Computed values

chromium mononitride (space group P6$_3$/mmc, hexagonal), uniaxial strain ∥ [1$\bar{1}$00]: -3%, transverse dimensions constant; DFT (r2SCAN); mean distance to the nearest neighbour 1.978 Å; shortest distance from Cr to its first shell of neighbours 1.972 Å; longest distance from Cr to its first shell of neighbours 2.010 Å
M'-lutetium tantalate, (010) biaxial strain, ε$_∥$ = +1.5%, ε$_⊥$ = 0; DFT (r2SCAN); mean distance to the nearest neighbour 1.985 Å; shortest distance from O to its first shell of neighbours 1.882 Å; longest distance from O to its first shell of neighbours 1.995 Å
Ti6PtAl2 (space group P-62m), on the lattice of Hf6PtAl2; DFT (r2SCAN); mean distance to the nearest neighbour 2.811 Å; mean distance from the Ti site to its first shell of neighbours 3.119 Å
CoNi$_2$Al (space group P4/mmm, tetragonal), constrained to the CoNi$_2$Ga lattice; DFT-PBEsol; mean distance to the nearest neighbour 2.484 Å; mean distance from the Al site to its 12 nearest neighbours 2.498 Å
C$_8$H$_4$N$_2$Se$_2$ (space group P2$_1$/c, monoclinic), constrained to the C$_8$H$_4$N$_2$S$_2$ lattice; HSE06+D3; mean distance to the nearest neighbour 1.280 Å; mean distance from the Se site to its 2 nearest neighbours 1.870 Å
MnAu$_4$CuGa$_2$ (space group P4/mmm, tetragonal), constrained to the MnRh$_4$CuGa$_2$ lattice; DFT-PBEsol; mean distance to the nearest neighbour 2.569 Å; mean distance from the Au site to its 8 nearest neighbours 2.572 Å
MnCo$_3$Al$_2$ (space group P$\bar{3}$m1, trigonal), uniaxial strain ∥ [0001]: +3%, transverse dimensions constant; DFT-PBEsol; mean distance to the nearest neighbour 2.444 Å; shortest distance from Co to its first shell of neighbours 2.440 Å; longest distance from Co to its first shell of neighbours 2.559 Å
BaCuPSe4 (space group I-4), on the lattice of BaCuPS4; DFT (r2SCAN); mean distance to the nearest neighbour 2.374 Å; mean distance from the Se site to its 2 nearest neighbours 2.275 Å
La$_2$Mn$_3$ZnSn$_4$ (space group P$\bar{4}$m2, tetragonal), constrained to the La$_2$Mn$_3$ZnGe$_4$ lattice; DFT-PBEsol; mean distance to the nearest neighbour 2.608 Å; mean distance from the Sn site to its 5 nearest neighbours 2.500 Å
Ag8Ni (space group I4/mmm), +3% biaxial strain in the (001) plane, other dimensions held; DFT (r2SCAN); mean distance to the nearest neighbour 2.853 Å; shortest distance from Ag to its first shell of neighbours 2.839 Å; longest distance from Ag to its first shell of neighbours 3.047 Å
LaCdPO (space group R$\bar{3}$m, rhombohedral), constrained to the LaZnPO lattice; DFT (r2SCAN); mean distance to the nearest neighbour 2.423 Å; mean distance from the Cd site to its 4 nearest neighbours 2.558 Å
nitrogen (space group R$\bar{3}$c, rhombohedral), +1.2% [1$\bar{1}$00]/[11$\bar{2}$0] shear strain; rev-vdW-DF2; mean distance to the nearest neighbour 1.111 Å; shortest distance from N to its first shell of neighbours 1.110 Å; longest distance from N to its first shell of neighbours 1.111 Å
chalcopyrite zinc silicon arsenide, (110) biaxial strain, ε$_∥$ = -3.6%, ε$_⊥$ = 0; hybrid DFT (HSE06); mean distance to the nearest neighbour 2.325 Å; shortest distance from Zn to its first shell of neighbours 2.390 Å; longest distance from Zn to its first shell of neighbours 2.413 Å
CdGaBiTe (space group R3m, rhombohedral), constrained to the CdGaSbTe lattice; DFT (r2SCAN); mean distance to the nearest neighbour 2.698 Å; mean distance from the Bi site to its 4 nearest neighbours 2.739 Å
K2CdTiO4 (space group I-4), +1.12% shear strain between [001] and [110]; DFT (r2SCAN); mean distance to the nearest neighbour 2.091 Å; shortest distance from O to its first shell of neighbours 1.824 Å; longest distance from O to its first shell of neighbours 1.826 Å
Sn$_2$Si$_4$GeC (space group Pm, monoclinic), +1.12% [001]/[010] shear strain; DFT (r2SCAN); mean distance to the nearest neighbour 2.204 Å; shortest distance from Sn to its first shell of neighbours 2.331 Å; longest distance from Sn to its first shell of neighbours 2.732 Å
CsHg$_2$GaTe$_4$ (space group I222, orthorhombic), constrained to the CsHg$_2$InTe$_4$ lattice; DFT (r2SCAN); mean distance to the nearest neighbour 2.834 Å; mean distance from the Ga site to its 4 nearest neighbours 2.656 Å
ZnNbVO$_6$ (space group Cm, monoclinic), uniaxial strain ∥ [100]: +2%, transverse dimensions constant; hybrid DFT (HSE06); mean distance to the nearest neighbour 1.796 Å; shortest distance from O to its first shell of neighbours 1.604 Å; longest distance from O to its first shell of neighbours 2.087 Å
W$_2$CoAg$_4$Cu (space group P4/mmm, tetragonal), constrained to the W$_2$CoPt$_4$Cu lattice; DFT (r2SCAN); mean distance to the nearest neighbour 2.720 Å; mean distance from the Ag site to its 12 nearest neighbours 2.736 Å
SrReF$_6$ (space group R$\bar{3}$m, rhombohedral), constrained to the BaReF$_6$ lattice; hybrid DFT (HSE06); mean distance to the nearest neighbour 2.070 Å; mean distance from the Sr site to its 12 nearest neighbours 2.871 Å
Ba$_2$SrTi$_3$O$_9$ (space group Cm, monoclinic), +3% [001]/[100] shear strain; DFT (r2SCAN); mean distance to the nearest neighbour 2.063 Å; shortest distance from Ti to its first shell of neighbours 1.882 Å; longest distance from Ti to its first shell of neighbours 2.129 Å
Ba$_2$BiTaO$_6$ (space group Pmm2, orthorhombic), uniaxial strain ∥ [010]: -3%, transverse dimensions constant; DFT-PBEsol; mean distance to the nearest neighbour 2.122 Å; shortest distance from Bi to its first shell of neighbours 2.204 Å; longest distance from Bi to its first shell of neighbours 2.359 Å
pyrochlore scandium pyrogermanate, constrained to the Sc$_2$Ti$_2$O$_7$ lattice; DFT (r2SCAN); mean distance to the nearest neighbour 1.968 Å; mean distance from the Ge site to its 6 nearest neighbours 1.909 Å
K$_2$CaCd$_2$Te$_4$ (space group C2/m, monoclinic), constrained to the K$_2$SrCd$_2$Te$_4$ lattice; hybrid DFT (HSE06); mean distance to the nearest neighbour 3.062 Å; mean distance from the Ca site to its 10 nearest neighbours 3.517 Å